Ru-site Pt (site 3 of 5) in trigonal ReRu (#156) (doped with 20% platinum) was studied in DFT-PBEsol, where its a-axis lattice constant equals 2.733 Å, its lattice constant c equals 21.80 Å, its average distance from the dopant site to its 12 nearest neighbors equals 2.745 Å and its ΔV_atom/V_atom equals 1.132 %. Within DFT-PBEsol, Ti-site Ni in cubic STO (1 out of 8) is found to have an a-axis lattice constant of 3.872 Å, an average distance from the dopant site to its 6 nearest neighbors of 1.893 Å and a ΔV_atom/V_atom of -1.546 %. K-site Ba in tetragonal K2NiO2 (#139) (1-in-10 doping, with -1% equibiaxial strain parallel to (001)) was studied in DFT-PBEsol (remark: doubtful), where its average distance from the dopant site to its 5 nearest neighbors equals 2.638 Å. Within DFT-r2SCAN, the (001) facet of B27 titanium monosilicide (film 12.4 angstroms in thickness) is found to have a vacuum work function of 4.11 eV.